## Mo2SSeTe2 [P-6m2], P-6m2 order with 14% unlike pairs
PET-OMat-S (machine-learned potential) results
remark: doubtful: it includes the strain energy of another functional's geometry
ΔE relative to the P3m1 configuration: -0.575 meV atom⁻¹

## MoSSe [P-6m2], P-6m2 order with 30% unlike pairs
PBE+D3(BJ) results
ΔE relative to the P3m1 configuration: 1.188 meV atom⁻¹